Computed values

| crystal | method | remark | base-10 logarithm of the high-pressure limiting rate constant (in s⁻¹) at 300 °C | base-10 logarithm of the high-pressure limiting rate constant (in s⁻¹) at 400 °C |
|---|---|---|---|---|
| gas-phase reaction ZrCl3(OtBu) → ZrCl3(OH) + Me2C=CH2 | transition-state theory on r2SCAN-D4//PBE0-D3(BJ) | not checked against measurements | -2.3 | 0.2 |